Computed values

Compound, Symmetry, experiment, Theory, Result
TbOF, #166, TbOF (phase not stated): density = 7.89 g/cm³, r²SCAN, mass per unit volume 8.08 g/cm^3; formation energy ΔE_cp relative to the most competing phases -39 meV per atom
PbEuO2Cl, #63, -, r2SCAN+rVV10, E_f -2.27 eV/atom
Ag3BCl6, #12, -, r²SCAN, V/N 24.6 Å3/atom
Cu4AsTe3, #42, -, r²SCAN, net magnetization 0.00 μB/atom
CsNa2FeAs2, #12, -, r²SCAN, net magnetization 0.83 μB/atom
NaPt2AlO6, #193, -, r²SCAN, computed E_gap 2.63 eV
scheelite-type NaBiMo2O8, #82, -, r²SCAN, V/N 13.2 Å3/atom
KLa2AlO5, #140, -, "the learned potential PET-MAD, at its own relaxed structure and not DFT's", MLIP-relaxed volume 14.66 Å3/atom; MLIP formation energy of the MLIP-relaxed structure -3.254 eV/atom; energy above the convex hull after relaxation with a machine-learned potential alone 50 meV per atom